Computed values

| formula | symmetry | functional | remark | magnetic moment [μB per atom] |
|---|---|---|---|---|
| Mg2O3V | C2/m, no. 12 | r2SCAN+U | - | 0.00 |
| C2Mo2N4NbTa3 | Amm2, no. 38 | DFT-r2SCAN | - | 0.00 |
| AsNi10O16Si2 | R-3m, no. 166 | r2SCAN+U | the magnetic order is undecided | 0.26 |
| BF7S | P213, no. 198 | optB86b-vdW | - | 0.00 |
| BeTe | Pnnm, no. 58 | r2SCAN+rVV10 | - | 0.00 |
| AsRhSe | P213, no. 198 | r2SCAN+D4 | - | 0.00 |
| BeN4Si2Zn | I-4, no. 82 | r2SCANh | - | 0.00 |
| CsTlCu2O2 | P-4m2 | r2SCAN+U | - | 0.00 |
| BeCu2Se4Sn | I-4, no. 82 | DFT-r2SCAN | - | 0.00 |
| CuHg2AlS4 | I-4 | DFT-r2SCAN | - | 0.00 |
| Li7MgNa4Sn4 | P-43m, no. 215 | DFT-r2SCAN | - | 0.00 |
| AsCu3SSe3 | Cm, no. 8 | DFT-r2SCAN | - | 0.00 |